First-principles data

As<sub>2</sub>Se<sub>3</sub> (space group C2/m, #12); r2SCAN+rVV10; energy above the convex hull 14 meV atom⁻¹; E<sub>coh</sub> 2.97 eV per atom; density ρ 5.31 g/cc; vs expt.: As2Se3 (amorphous): density 4.63 g/cm³; As2Se3 (phase not stated): cohesive energy 2.93 eV per atom (heats of formation)
B1 AsY; r2SCAN; distance between the nearest yttrium and arsenic atoms 2.91 Å
SbScSe<sub>3</sub> (space group P2<sub>1</sub>/m, #11), Zr-on-Sc substitution; r2SCAN+rVV10 with HSE06 band edges; zero-phonon energy for hole capture at a centre of charge 0 0.82 eV; reorganisation energy λ for hole capture by a centre of charge 0 0.12 eV; PL peak position for radiative hole capture by the 0 charge state 0.70 eV; FWHM at room temperature of the luminescence from hole capture by a centre of charge 0 0.19 eV
CuGaTeSe (space group Cc), Fe on Cu's site; r2SCAN+rVV10 with HSE06 band edges; emission bandwidth at room temperature for electron capture by a center of charge +1 0.20 eV
C<sub>16</sub>H<sub>14</sub>N<sub>2</sub>O<sub>4</sub>Pb (110) surface (space group C2/c, #15), a half layer of H termination above H, from the bulk band edges; HSE06; CBM depth below vacuum 2.37 eV
Bi<sub>4</sub>Sc<sub>5</sub>Te (310) surface (space group I4/m, #87), Bi4Sc5Te termination above Bi4Sc5Te; r2SCAN+rVV10; work function Φ 3.87 eV
orthorhombic AlF<sub>6</sub>Li<sub>3</sub>, Mg-on-Al substitution; r2SCAN with HSE06 band edges (remark: further charges may be stable); no. of unpaired electrons for defect charge 0 1; no. of unpaired electrons for defect charge -1 0.00
Rh<sub>3</sub>ScSi<sub>7</sub> (10-11) surface (space group R-3c, #167), RhSi termination above Sc and, on the other side, Si termination above Si, RhSi and Si; r2SCAN; average surface energy of the two slab faces 1.64 J/m2; half the trace of the mean surface stress tensor (tensile positive) 1.4 N/m